Relaxed structures from a DFT study of W substituting for Sc at the coincidence interface of Al3Sc(111) with two sheets of graphene

They can include metastable forms and reference structures, such as a clean host or a free molecule. Learned potentials proposed many of the starting structures, and made any amorphous part.

A periodic cell (Al81Sc26W), relaxed in r2SCAN+rVV10:
108
Lattice="12.2402 0 0 0 12.2402 0 0 0 12.2402" pbc="T T T"
W 0.001 0 0
Sc 4.088 0.001 0
Sc 8.154 0 0
Al 2.007 2.005 -0.001
Al 6.121 2.038 -0.001
Al 10.236 2.004 0
Sc 0.001 4.086 0
Sc 4.073 4.072 0
Sc 8.169 4.072 -0.001
Al 2.039 6.121 0
Al 6.121 6.121 0
Al 10.203 6.121 0
Sc 0.001 8.155 0
Sc 4.072 8.169 0.001
Sc 8.169 8.169 0
Al 2.006 10.238 0
Al 6.121 10.204 0
Al 10.235 10.236 0.001
Al 2.006 0 2.006
Al 6.121 0 2.038
Al 10.236 0.001 2.005
Al 0.001 2.004 2.005
Al 4.065 2.036 2.036
Al 8.177 2.036 2.036
Al 2.037 4.065 2.036
Al 6.122 4.084 2.038
Al 10.205 4.065 2.036
Al 0.001 6.12 2.038
Al 4.085 6.12 2.037
Al 8.157 6.12 2.037
Al 2.037 8.177 2.035
Al 6.121 8.158 2.038
Al 10.205 8.176 2.036
Al 0.002 10.236 2.006
Al 4.066 10.205 2.036
Al 8.177 10.205 2.036
Sc 0 0 4.087
Sc 4.073 0 4.072
Sc 8.17 0.001 4.072
Al 2.036 2.036 4.065
Al 6.121 2.037 4.086
Al 10.206 2.037 4.065
Sc 0.001 4.071 4.072
Sc 4.074 4.074 4.074
Sc 8.168 4.074 4.074
Al 2.037 6.12 4.084
Al 6.121 6.12 4.075
Al 10.205 6.121 4.085
Sc 0.001 8.169 4.072
Sc 4.075 8.167 4.073
Sc 8.168 8.168 4.074
Al 2.036 10.204 4.065
Al 6.121 10.205 4.085
Al 10.206 10.206 4.064
Al 2.039 0.001 6.12
Al 6.121 0.001 6.12
Al 10.203 0.001 6.12
Al 0.001 2.039 6.12
Al 4.086 2.036 6.12
Al 8.156 2.037 6.12
Al 2.037 4.083 6.12
Al 6.121 4.074 6.12
Al 10.204 4.084 6.12
Al 0.001 6.121 6.12
Al 4.077 6.121 6.121
Al 8.165 6.121 6.12
Al 2.038 8.157 6.12
Al 6.122 8.167 6.12
Al 10.205 8.158 6.12
Al 0.001 10.203 6.12
Al 4.086 10.204 6.12
Al 8.156 10.205 6.12
Sc 0.002 0.001 8.153
Sc 4.072 0.001 8.168
Sc 8.17 0.001 8.168
Al 2.036 2.036 8.176
Al 6.122 2.037 8.155
Al 10.206 2.037 8.176
Sc 0.001 4.072 8.168
Sc 4.074 4.074 8.166
Sc 8.168 4.075 8.167
Al 2.037 6.12 8.155
Al 6.121 6.121 8.165
Al 10.206 6.121 8.156
Sc 0.001 8.17 8.168
Sc 4.074 8.167 8.166
Sc 8.168 8.168 8.167
Al 2.037 10.205 8.175
Al 6.121 10.205 8.154
Al 10.206 10.205 8.175
Al 2.007 0 10.235
Al 6.121 0.001 10.202
Al 10.236 0.002 10.234
Al 0 2.005 10.235
Al 4.066 2.036 10.205
Al 8.177 2.037 10.205
Al 2.037 4.065 10.204
Al 6.121 4.084 10.202
Al 10.205 4.065 10.205
Al 0.001 6.121 10.202
Al 4.085 6.122 10.203
Al 8.157 6.121 10.203
Al 2.037 8.177 10.204
Al 6.12 8.157 10.202
Al 10.205 8.176 10.204
Al 0.001 10.238 10.235
Al 4.065 10.205 10.205
Al 8.177 10.205 10.204

A periodic cell (Al54C64Sc17W), relaxed in r2SCAN+rVV10 with the first 44 atoms held:
136
Lattice="8.6554 4.9972 0 -8.6554 4.9972 0 0 0 22.6063" pbc="T T T"
C -0.731 1.244 16.466
C 2.155 1.244 16.472
C -2.894 2.493 16.453
C -0.009 2.493 16.47
C 1.433 2.492 16.475
C 4.319 2.493 16.47
C -5.058 3.741 16.466
C -2.172 3.741 16.467
C -0.73 3.742 16.472
C 2.155 3.742 16.477
C 3.598 3.743 16.466
C 6.482 3.743 16.467
C -7.221 4.992 16.475
C -4.337 4.991 16.477
C -2.893 4.991 16.479
C -0.01 4.992 16.477
C 1.433 4.992 16.479
C 4.319 4.992 16.453
C 5.761 4.992 16.453
C 8.646 4.992 16.477
C -5.058 6.242 16.475
C -2.172 6.242 16.477
C -0.73 6.241 16.475
C 2.155 6.242 16.467
C 3.598 6.241 16.453
C 6.482 6.241 16.453
C -2.894 7.49 16.472
C -0.008 7.489 16.477
C 1.434 7.49 16.472
C 4.319 7.49 16.453
C -0.73 8.739 16.479
C 2.155 8.739 16.47
Al -2.2 2.061 20.087
Al 0.738 2.064 20.078
Al -6.503 4.604 20.078
Al -0.728 4.604 20.079
Al 5.04 4.607 20.087
Al -5.081 7.057 20.078
Al -2.149 7.057 20.079
Al 0.686 7.061 20.079
Al 3.625 7.058 20.087
Sc -3.615 4.575 20.22
Sc 2.155 4.575 20.22
Sc 7.925 4.575 20.22
Al -0.736 1.252 2.31
Sc 2.148 1.251 2.296
Al -5.065 3.75 2.311
Al -2.185 3.752 2.305
Al 0.711 3.751 2.306
Al 3.59 3.751 2.31
Al 6.479 3.753 2.306
Al -3.623 6.245 2.304
Sc -0.736 6.248 2.29
Al 2.151 6.245 2.304
Sc 5.035 6.249 2.298
Al 0.702 8.751 2.305
Al -2.186 7.086 4.649
Al 0.71 7.088 4.649
Al -2.182 2.081 4.664
Al 0.705 2.08 4.662
Al 3.582 2.09 4.662
Al -6.504 4.589 4.663
Sc -3.62 4.588 4.68
Al -0.739 4.58 4.653
Sc 2.142 4.589 4.678
Al 5.026 4.589 4.665
Sc 7.915 4.58 4.68
Al 3.597 7.087 4.664
Sc -0.741 2.917 7.008
Sc 5.026 2.923 7.009
Al -2.191 5.411 7.019
Al 0.708 5.414 7.018
Al -0.74 7.931 7.017
Sc 2.147 7.92 7.008
Al 0.682 0.413 7.052
Al -3.626 2.947 7.053
Al 2.144 2.946 7.05
Al -5.05 5.406 7.054
Al 3.567 5.408 7.054
Al 6.491 5.411 7.055
W -0.745 6.26 9.024
Sc 2.142 1.261 9.342
Sc 5.024 6.258 9.345
Al -0.744 1.214 9.489
Al -5.032 3.781 9.494
Al -2.158 3.85 9.511
Al 0.671 3.85 9.513
Al 3.54 3.781 9.492
Al -3.537 6.235 9.508
Al 2.05 6.236 9.505
Al -2.118 8.685 9.503
Al 0.634 8.686 9.503
C 0.167 0.223 13.135
C -1.996 1.472 13.121
C 0.887 1.472 13.123
C 2.331 1.473 13.115
C -4.161 2.723 13.122
C -1.275 2.722 13.127
C 0.167 2.722 13.128
C 3.053 2.723 13.122
C 4.495 2.722 13.128
C -6.325 3.971 13.134
C -3.439 3.971 13.128
C -1.996 3.972 13.13
C 0.888 3.972 13.134
C 2.331 3.972 13.132
C 5.217 3.97 13.128
C 6.659 3.97 13.135
C -5.602 5.219 13.123
C -4.16 5.22 13.129
C -1.275 5.221 13.141
C 0.166 5.221 13.143
C 3.052 5.22 13.131
C 4.494 5.22 13.12
C 7.38 5.22 13.133
C -3.438 6.469 13.131
C -1.996 6.47 13.141
C 0.888 6.469 13.145
C 2.33 6.47 13.137
C 5.216 6.47 13.112
C -1.275 7.718 13.144
C 0.166 7.718 13.146
C 3.052 7.719 13.132
C 0.888 8.967 13.139
Al 0.731 0.43 22.515
Al -3.619 2.886 22.518
Al 2.151 2.887 22.517
Al -5.083 5.426 22.515
Al -2.156 5.425 22.515
Al 0.691 5.424 22.515
Al 3.616 5.427 22.516
Al 6.458 5.426 22.516
Al -0.734 7.886 22.517
Sc -0.733 2.917 22.583
Sc 5.038 2.913 22.582
Sc 2.151 7.911 22.582

A periodic cell (Al54C64Sc17W), relaxed in r2SCAN+rVV10 with the first 44 atoms held:
136
Lattice="8.6554 4.9972 0 -8.6554 4.9972 0 0 0 22.6063" pbc="T T T"
C -0.731 1.244 16.466
C 2.155 1.244 16.472
C -2.894 2.493 16.453
C -0.009 2.493 16.47
C 1.433 2.492 16.475
C 4.319 2.493 16.47
C -5.058 3.741 16.466
C -2.172 3.741 16.467
C -0.73 3.742 16.472
C 2.155 3.742 16.477
C 3.598 3.743 16.466
C 6.482 3.743 16.467
C -7.221 4.992 16.475
C -4.337 4.991 16.477
C -2.893 4.991 16.479
C -0.01 4.992 16.477
C 1.433 4.992 16.479
C 4.319 4.992 16.453
C 5.761 4.992 16.453
C 8.646 4.992 16.477
C -5.058 6.242 16.475
C -2.172 6.242 16.477
C -0.73 6.241 16.475
C 2.155 6.242 16.467
C 3.598 6.241 16.453
C 6.482 6.241 16.453
C -2.894 7.49 16.472
C -0.008 7.489 16.477
C 1.434 7.49 16.472
C 4.319 7.49 16.453
C -0.73 8.739 16.479
C 2.155 8.739 16.47
Al -2.2 2.061 20.087
Al 0.738 2.064 20.078
Al -6.503 4.604 20.078
Al -0.728 4.604 20.079
Al 5.04 4.607 20.087
Al -5.081 7.057 20.078
Al -2.149 7.057 20.079
Al 0.686 7.061 20.079
Al 3.625 7.058 20.087
Sc -3.615 4.575 20.22
Sc 2.155 4.575 20.22
Sc 7.925 4.575 20.22
Al -0.731 1.25 2.307
Sc 2.152 1.254 2.299
Al -5.059 3.756 2.308
Al -2.18 3.756 2.308
Al 0.709 3.753 2.313
Al 3.588 3.754 2.307
Al 6.483 3.753 2.309
Al 2.15 6.247 2.306
Al -3.619 6.251 2.312
Sc -0.734 6.25 2.298
Sc 5.037 6.25 2.292
Al 0.707 8.751 2.312
Al -2.172 2.094 4.652
Al 0.715 2.093 4.667
Al 3.592 2.084 4.667
Al -6.511 4.593 4.667
Sc -3.621 4.584 4.684
Al -0.73 4.592 4.667
Sc 2.154 4.592 4.683
Al 5.035 4.583 4.656
Sc 7.916 4.592 4.682
Al -2.176 7.081 4.665
Al 0.701 7.09 4.666
Al 3.588 7.09 4.652
Al -3.62 2.938 7.021
Sc -0.732 2.928 7.013
Sc 5.035 2.92 7.012
Al 3.585 5.417 7.021
Al 6.483 5.418 7.021
Sc 2.145 7.925 7.013
Al 0.686 0.415 7.057
Al 2.15 2.951 7.056
Al -5.044 5.415 7.059
Al -2.198 5.414 7.057
Al 0.725 5.41 7.058
Al -0.736 7.947 7.055
W 5.031 6.266 9.028
Sc 2.145 1.266 9.348
Sc -0.738 6.264 9.346
Al -0.83 1.243 9.507
Al -4.998 3.692 9.503
Al -2.246 3.693 9.515
Al 0.745 3.787 9.505
Al 3.617 3.855 9.507
Al 6.445 3.855 9.521
Al -3.623 6.218 9.503
Al 2.241 6.24 9.514
Al 0.663 8.785 9.503
C -2.125 1.247 13.122
C 0.76 1.247 13.12
C -4.288 2.496 13.122
C -1.403 2.496 13.124
C 0.039 2.497 13.126
C 2.925 2.497 13.12
C -6.452 3.746 13.126
C -3.567 3.745 13.125
C -2.125 3.746 13.126
C 0.761 3.746 13.129
C 2.203 3.746 13.128
C 5.089 3.746 13.124
C -8.616 4.995 13.127
C -5.73 4.994 13.12
C -4.288 4.995 13.126
C -1.403 4.995 13.134
C 0.039 4.995 13.135
C 2.925 4.995 13.126
C 4.367 4.996 13.123
C 7.252 4.995 13.125
C -6.452 6.244 13.114
C -3.567 6.244 13.127
C -2.124 6.244 13.133
C 0.761 6.244 13.135
C 2.204 6.244 13.127
C 5.089 6.244 13.119
C -4.288 7.494 13.125
C -1.403 7.493 13.133
C 0.039 7.493 13.134
C 2.925 7.493 13.124
C -2.124 8.743 13.126
C 0.761 8.743 13.128
Al 0.733 0.431 22.516
Al -3.617 2.89 22.518
Al 2.153 2.887 22.518
Al -5.081 5.427 22.516
Al -2.152 5.428 22.516
Al 0.689 5.427 22.517
Al 3.615 5.426 22.516
Al 6.463 5.425 22.517
Al -0.733 7.885 22.518
Sc -0.732 2.915 22.583
Sc 5.039 2.917 22.585
Sc 2.154 7.912 22.583

A periodic cell (Al54C64Sc17W), relaxed in r2SCAN+rVV10 with the first 44 atoms held:
136
Lattice="8.6554 4.9972 0 -8.6554 4.9972 0 0 0 22.6063" pbc="T T T"
C -0.731 1.244 16.466
C 2.155 1.244 16.472
C -2.894 2.493 16.453
C -0.009 2.493 16.47
C 1.433 2.492 16.475
C 4.319 2.493 16.47
C -5.058 3.741 16.466
C -2.172 3.741 16.467
C -0.73 3.742 16.472
C 2.155 3.742 16.477
C 3.598 3.743 16.466
C 6.482 3.743 16.467
C -7.221 4.992 16.475
C -4.337 4.991 16.477
C -2.893 4.991 16.479
C -0.01 4.992 16.477
C 1.433 4.992 16.479
C 4.319 4.992 16.453
C 5.761 4.992 16.453
C 8.646 4.992 16.477
C -5.058 6.242 16.475
C -2.172 6.242 16.477
C -0.73 6.241 16.475
C 2.155 6.242 16.467
C 3.598 6.241 16.453
C 6.482 6.241 16.453
C -2.894 7.49 16.472
C -0.008 7.489 16.477
C 1.434 7.49 16.472
C 4.319 7.49 16.453
C -0.73 8.739 16.479
C 2.155 8.739 16.47
Al -2.2 2.061 20.087
Al 0.738 2.064 20.078
Al -6.503 4.604 20.078
Al -0.728 4.604 20.079
Al 5.04 4.607 20.087
Al -5.081 7.057 20.078
Al -2.149 7.057 20.079
Al 0.686 7.061 20.079
Al 3.625 7.058 20.087
Sc -3.615 4.575 20.22
Sc 2.155 4.575 20.22
Sc 7.925 4.575 20.22
Al -0.736 1.251 2.305
Sc 2.151 1.254 2.291
Al -5.058 3.754 2.308
Al -2.179 3.754 2.311
Al 0.711 3.757 2.307
Al 3.589 3.756 2.307
Al 6.478 3.754 2.313
Al -3.618 6.248 2.306
Sc -0.734 6.252 2.299
Al 2.151 6.252 2.311
Sc 5.035 6.251 2.298
Al 0.702 8.752 2.306
Al -2.186 2.094 4.665
Al 0.701 2.094 4.651
Al 3.597 2.095 4.652
Al -6.506 4.584 4.655
Sc -3.626 4.594 4.681
Al -0.742 4.594 4.667
Sc 2.147 4.585 4.682
Al 5.039 4.593 4.666
Sc 7.923 4.593 4.681
Al -2.171 7.092 4.666
Al 0.706 7.082 4.666
Al 3.593 7.082 4.665
Al 0.699 0.42 7.02
Sc -0.741 2.93 7.012
Al 2.148 2.939 7.02
Sc 5.036 2.929 7.012
Al -5.059 5.42 7.02
Sc 2.147 7.919 7.011
Al -3.623 2.951 7.053
Al -2.201 5.413 7.057
Al 0.724 5.417 7.059
Al 3.57 5.416 7.054
Al 6.493 5.412 7.056
Al -0.737 7.95 7.056
W 2.144 1.27 9.026
Sc -0.742 6.265 9.348
Sc 5.03 6.265 9.345
Al -0.648 1.243 9.502
Al 0.769 3.693 9.511
Al 3.521 3.695 9.502
Al -2.224 3.788 9.501
Al 6.513 3.79 9.502
Al -5.097 3.856 9.508
Al -3.718 6.242 9.514
Al 2.146 6.22 9.499
Al 0.731 8.854 9.513
C -0.01 0.053 13.127
C -2.173 1.302 13.117
C 0.712 1.302 13.124
C 2.154 1.302 13.123
C -4.339 2.552 13.117
C -1.452 2.551 13.123
C -0.01 2.551 13.124
C 2.875 2.551 13.124
C 4.317 2.551 13.126
C -6.502 3.801 13.125
C -3.617 3.801 13.125
C -2.175 3.801 13.126
C 0.711 3.801 13.125
C 2.154 3.801 13.126
C 5.039 3.8 13.124
C 6.481 3.801 13.127
C -4.338 5.05 13.127
C 2.875 5.05 13.124
C 4.317 5.049 13.117
C 7.203 5.05 13.125
C -5.78 5.05 13.125
C -1.452 5.05 13.132
C -0.011 5.05 13.133
C -3.616 6.299 13.127
C -2.174 6.299 13.134
C 0.711 6.299 13.132
C 2.154 6.299 13.126
C 5.039 6.299 13.108
C -1.452 7.548 13.134
C -0.011 7.548 13.135
C 2.875 7.549 13.123
C 0.711 8.798 13.127
Al 0.73 0.429 22.515
Al -3.618 2.889 22.519
Al 2.153 2.89 22.517
Al -5.078 5.425 22.516
Al -2.152 5.428 22.516
Al 0.689 5.428 22.516
Al 3.617 5.428 22.516
Al 6.459 5.427 22.517
Al -0.733 7.884 22.518
Sc -0.731 2.915 22.582
Sc 5.037 2.915 22.583
Sc 2.153 7.916 22.584

A periodic cell (Al54C64Sc17W), relaxed in r2SCAN+rVV10 with the first 44 atoms held:
136
Lattice="8.6554 4.9972 0 -8.6554 4.9972 0 0 0 22.6063" pbc="T T T"
C -0.731 1.244 16.466
C 2.155 1.244 16.472
C -2.894 2.493 16.453
C -0.009 2.493 16.47
C 1.433 2.492 16.475
C 4.319 2.493 16.47
C -5.058 3.741 16.466
C -2.172 3.741 16.467
C -0.73 3.742 16.472
C 2.155 3.742 16.477
C 3.598 3.743 16.466
C 6.482 3.743 16.467
C -7.221 4.992 16.475
C -4.337 4.991 16.477
C -2.893 4.991 16.479
C -0.01 4.992 16.477
C 1.433 4.992 16.479
C 4.319 4.992 16.453
C 5.761 4.992 16.453
C 8.646 4.992 16.477
C -5.058 6.242 16.475
C -2.172 6.242 16.477
C -0.73 6.241 16.475
C 2.155 6.242 16.467
C 3.598 6.241 16.453
C 6.482 6.241 16.453
C -2.894 7.49 16.472
C -0.008 7.489 16.477
C 1.434 7.49 16.472
C 4.319 7.49 16.453
C -0.73 8.739 16.479
C 2.155 8.739 16.47
Al -2.2 2.061 20.087
Al 0.738 2.064 20.078
Al -6.503 4.604 20.078
Al -0.728 4.604 20.079
Al 5.04 4.607 20.087
Al -5.081 7.057 20.078
Al -2.149 7.057 20.079
Al 0.686 7.061 20.079
Al 3.625 7.058 20.087
Sc -3.615 4.575 20.22
Sc 2.155 4.575 20.22
Sc 7.925 4.575 20.22
Sc 2.15 1.248 2.316
Al -0.737 1.254 2.307
Al -5.071 3.749 2.306
Al -2.179 3.757 2.308
Al 0.71 3.753 2.309
Al 3.589 3.753 2.308
Al 6.477 3.757 2.308
Al -3.617 6.25 2.307
Sc -0.73 6.255 2.316
Al 2.149 6.261 2.304
Sc 5.029 6.256 2.317
Al 0.714 8.747 2.305
Al -2.185 2.085 4.68
Al 0.717 2.089 4.681
Al 3.583 2.089 4.679
Al -6.506 4.575 4.67
Sc -3.622 4.59 4.667
Al -0.739 4.6 4.682
Sc 2.148 4.589 4.667
Al 5.036 4.599 4.681
Sc 7.919 4.591 4.666
Al -2.172 7.082 4.679
Al 0.721 7.097 4.668
Al 3.576 7.097 4.665
W 2.15 7.92 6.8
Sc -0.739 2.928 6.994
Sc 5.035 2.927 6.992
Al -3.689 2.95 7.057
Al 2.148 2.967 7.061
Al -7.931 5.356 7.057
Al -5.082 5.358 7.058
Al -2.215 5.405 7.062
Al 6.511 5.405 7.062
Al 0.756 5.47 7.058
Al 3.539 5.47 7.057
Al -0.669 7.944 7.056
Sc 2.147 1.288 9.374
Al -5.134 3.721 9.416
Sc -0.758 6.25 9.372
Al 2.147 6.338 9.419
Sc 5.051 6.25 9.375
Al 0.773 8.721 9.423
Al -0.727 1.224 9.451
Al -2.225 3.776 9.462
Al 0.735 3.789 9.456
Al 3.557 3.791 9.454
Al 6.515 3.773 9.464
Al -3.634 6.224 9.461
C -2.085 1.291 13.103
C 0.798 1.29 13.104
C -4.251 2.541 13.103
C -1.364 2.54 13.112
C 0.077 2.541 13.114
C 2.964 2.541 13.105
C -6.414 3.789 13.116
C -3.528 3.789 13.111
C -2.086 3.789 13.116
C 0.799 3.789 13.12
C 2.241 3.79 13.116
C 5.127 3.788 13.113
C -8.578 5.038 13.115
C -5.692 5.037 13.105
C -4.249 5.038 13.112
C -1.365 5.038 13.124
C 0.078 5.039 13.127
C 2.962 5.038 13.114
C 4.405 5.037 13.103
C 7.291 5.038 13.115
C -6.414 6.288 13.097
C -3.529 6.288 13.117
C -2.086 6.288 13.124
C 0.799 6.288 13.127
C 2.241 6.288 13.12
C 5.127 6.288 13.093
C -4.249 7.537 13.113
C -1.364 7.537 13.126
C 0.078 7.537 13.127
C 2.962 7.537 13.114
C -2.086 8.786 13.12
C 0.799 8.786 13.12
Al 0.734 0.435 22.519
Al -3.618 2.887 22.523
Al 2.152 2.889 22.523
Al -5.083 5.43 22.52
Al -2.154 5.429 22.521
Al 0.687 5.428 22.519
Al 3.618 5.428 22.52
Al 6.46 5.427 22.522
Al -0.734 7.883 22.522
Sc -0.732 2.917 22.583
Sc 5.038 2.916 22.583
Sc 2.152 7.915 22.576

A slab (Al54C64Sc17W), relaxed in r2SCAN+rVV10 with the first 44 atoms held:
136
Lattice="8.6554 4.9972 0 -8.6554 4.9972 0 0 0 32.02" pbc="T T F"
C -2.894 2.493 9.842
C 4.319 4.992 9.841
C 5.761 4.992 9.842
C 3.598 6.241 9.842
C 6.482 6.241 9.841
C 4.319 7.49 9.841
C -0.731 1.244 9.855
C 2.155 1.244 9.86
C -0.009 2.493 9.859
C 1.433 2.492 9.864
C 4.319 2.493 9.859
C -5.058 3.741 9.855
C -2.172 3.741 9.856
C -0.73 3.742 9.86
C 2.155 3.742 9.866
C 3.598 3.743 9.855
C 6.482 3.743 9.856
C -7.221 4.992 9.864
C -4.337 4.991 9.866
C -2.893 4.991 9.867
C -0.01 4.992 9.865
C 1.433 4.992 9.867
C 8.646 4.992 9.866
C -5.058 6.242 9.864
C -2.172 6.242 9.865
C -0.73 6.241 9.863
C 2.155 6.242 9.856
C -2.894 7.49 9.86
C -0.008 7.489 9.865
C 1.434 7.49 9.86
C -0.73 8.739 9.867
C 2.155 8.739 9.859
Al -2.2 2.061 13.476
Al 0.738 2.064 13.467
Al -6.503 4.604 13.467
Al -0.728 4.604 13.467
Al 5.04 4.607 13.476
Al -5.081 7.057 13.467
Al -2.149 7.057 13.467
Al 0.686 7.061 13.467
Al 3.625 7.058 13.476
Sc -3.615 4.575 13.609
Sc 2.155 4.575 13.609
Sc 7.925 4.575 13.609
C 0.086 0.099 6.495
C -2.078 1.348 6.494
C 0.806 1.347 6.495
C 2.25 1.348 6.495
C -4.242 2.597 6.494
C -1.358 2.597 6.494
C 0.086 2.597 6.495
C 2.97 2.597 6.495
C 4.413 2.597 6.495
C -6.406 3.847 6.495
C -3.521 3.846 6.494
C -2.078 3.846 6.495
C 0.806 3.846 6.495
C 2.25 3.846 6.495
C 5.134 3.846 6.494
C 6.577 3.846 6.495
C -5.685 5.095 6.495
C -4.242 5.096 6.495
C -1.358 5.095 6.495
C 0.086 5.096 6.495
C 2.97 5.095 6.494
C 4.414 5.096 6.493
C 7.298 5.095 6.494
C -3.521 6.345 6.495
C -2.078 6.345 6.495
C 0.806 6.345 6.495
C 2.25 6.345 6.494
C 5.134 6.345 6.493
C -1.358 7.594 6.495
C 0.086 7.594 6.495
C 2.97 7.594 6.494
C 0.806 8.843 6.495
Al 0.732 0.432 15.907
Al -3.618 2.891 15.909
Al 2.153 2.887 15.909
Al -5.082 5.428 15.907
Al -2.153 5.429 15.907
Al 0.688 5.428 15.907
Al 3.615 5.426 15.907
Al 6.463 5.426 15.908
Al -0.733 7.886 15.91
Sc -0.733 2.916 15.975
Sc 5.038 2.918 15.976
Sc 2.153 7.913 15.975
Al -0.733 1.251 18.307
Sc 2.151 1.254 18.298
Al -5.06 3.756 18.308
Al -2.181 3.756 18.308
Al 0.708 3.754 18.313
Al 3.587 3.755 18.307
Al 6.482 3.754 18.309
Al 2.149 6.248 18.306
Al -3.62 6.252 18.311
Sc -0.735 6.251 18.297
Sc 5.036 6.251 18.291
Al 0.706 8.751 18.311
Al -2.175 2.094 20.655
Al 0.712 2.095 20.667
Al 3.592 2.086 20.667
Al -6.512 4.593 20.668
Sc -3.623 4.585 20.687
Al -0.732 4.593 20.667
Sc 2.153 4.593 20.686
Al 5.034 4.586 20.658
Sc 7.914 4.593 20.685
Al -2.178 7.083 20.665
Al 0.7 7.091 20.666
Al 3.588 7.09 20.654
Al -3.622 2.938 23.026
Sc -0.734 2.929 23.015
Sc 5.033 2.922 23.015
Al 3.585 5.418 23.027
Al 6.479 5.421 23.028
Sc 2.144 7.927 23.015
Al 0.683 0.416 23.061
Al 2.148 2.954 23.06
Al -5.046 5.416 23.062
Al -2.201 5.415 23.059
Al 0.725 5.412 23.061
Al -0.739 7.95 23.057
W 5.029 6.268 25.036
Sc 2.143 1.268 25.34
Sc -0.74 6.266 25.337
Al -0.83 1.248 25.524
Al -5.004 3.695 25.52
Al -2.245 3.696 25.523
Al 0.737 3.787 25.521
Al 3.616 3.853 25.526
Al 6.442 3.853 25.529
Al -3.625 6.226 25.517
Al 2.235 6.244 25.521
Al 0.665 8.784 25.519

A slab (Al54C64Sc17W), relaxed in r2SCAN+rVV10 with the first 44 atoms held:
136
Lattice="8.6554 4.9972 0 -8.6554 4.9972 0 0 0 32.02" pbc="T T F"
C -2.894 2.493 9.842
C 4.319 4.992 9.841
C 5.761 4.992 9.842
C 3.598 6.241 9.842
C 6.482 6.241 9.841
C 4.319 7.49 9.841
C -0.731 1.244 9.855
C 2.155 1.244 9.86
C -0.009 2.493 9.859
C 1.433 2.492 9.864
C 4.319 2.493 9.859
C -5.058 3.741 9.855
C -2.172 3.741 9.856
C -0.73 3.742 9.86
C 2.155 3.742 9.866
C 3.598 3.743 9.855
C 6.482 3.743 9.856
C -7.221 4.992 9.864
C -4.337 4.991 9.866
C -2.893 4.991 9.867
C -0.01 4.992 9.865
C 1.433 4.992 9.867
C 8.646 4.992 9.866
C -5.058 6.242 9.864
C -2.172 6.242 9.865
C -0.73 6.241 9.863
C 2.155 6.242 9.856
C -2.894 7.49 9.86
C -0.008 7.489 9.865
C 1.434 7.49 9.86
C -0.73 8.739 9.867
C 2.155 8.739 9.859
Al -2.2 2.061 13.476
Al 0.738 2.064 13.467
Al -6.503 4.604 13.467
Al -0.728 4.604 13.467
Al 5.04 4.607 13.476
Al -5.081 7.057 13.467
Al -2.149 7.057 13.467
Al 0.686 7.061 13.467
Al 3.625 7.058 13.476
Sc -3.615 4.575 13.609
Sc 2.155 4.575 13.609
Sc 7.925 4.575 13.609
C 0.125 0.135 6.484
C -2.039 1.384 6.482
C 0.846 1.384 6.484
C 2.289 1.384 6.484
C -4.202 2.634 6.482
C -1.318 2.633 6.483
C 0.125 2.634 6.484
C 3.01 2.633 6.484
C 4.453 2.634 6.484
C -6.366 3.883 6.483
C -3.482 3.883 6.483
C -2.039 3.883 6.483
C 0.846 3.883 6.484
C 2.289 3.883 6.484
C 5.173 3.883 6.482
C 6.617 3.883 6.483
C -5.646 5.132 6.484
C -4.202 5.132 6.484
C -1.318 5.132 6.484
C 0.125 5.132 6.484
C 3.01 5.132 6.482
C 4.453 5.132 6.482
C 7.337 5.132 6.483
C -3.482 6.381 6.484
C -2.039 6.382 6.484
C 0.846 6.381 6.483
C 2.289 6.382 6.483
C 5.173 6.381 6.481
C -1.318 7.63 6.484
C 0.125 7.631 6.484
C 3.01 7.63 6.482
C 0.846 8.88 6.484
Al 0.735 0.434 15.907
Al -3.618 2.887 15.912
Al 2.153 2.889 15.912
Al -5.083 5.43 15.908
Al -2.154 5.429 15.909
Al 0.687 5.428 15.907
Al 3.618 5.428 15.909
Al 6.459 5.427 15.91
Al -0.734 7.883 15.911
Sc -0.732 2.917 15.971
Sc 5.038 2.916 15.972
Sc 2.152 7.915 15.966
Sc 2.151 1.247 18.31
Al -0.737 1.254 18.301
Al -5.071 3.749 18.302
Al -2.179 3.756 18.302
Al 0.71 3.752 18.304
Al 3.589 3.752 18.302
Al 6.477 3.756 18.303
Al -3.617 6.25 18.301
Sc -0.729 6.255 18.31
Al 2.149 6.26 18.3
Sc 5.029 6.256 18.311
Al 0.715 8.747 18.301
Al -2.184 2.085 20.674
Al 0.717 2.089 20.675
Al 3.584 2.089 20.673
Al -6.506 4.573 20.667
Sc -3.621 4.591 20.661
Al -0.738 4.599 20.676
Sc 2.149 4.588 20.661
Al 5.036 4.598 20.674
Sc 7.919 4.591 20.66
Al -2.171 7.082 20.672
Al 0.722 7.098 20.664
Al 3.575 7.097 20.662
W 2.151 7.919 22.806
Sc -0.739 2.927 22.991
Sc 5.035 2.927 22.989
Al -3.687 2.952 23.049
Al -7.933 5.356 23.049
Al -5.079 5.358 23.05
Al 0.758 5.467 23.05
Al 3.538 5.468 23.049
Al -0.67 7.946 23.047
Al 2.149 2.969 23.054
Al -2.215 5.404 23.054
Al 6.513 5.404 23.055
Sc 2.147 1.286 25.344
Sc -0.755 6.252 25.343
Sc 5.049 6.252 25.345
Al -5.13 3.723 25.423
Al 2.147 6.336 25.419
Al 0.771 8.722 25.423
Al -0.728 1.228 25.462
Al -2.22 3.776 25.466
Al 0.734 3.787 25.461
Al 3.562 3.788 25.465
Al 6.512 3.772 25.47
Al -3.631 6.227 25.464
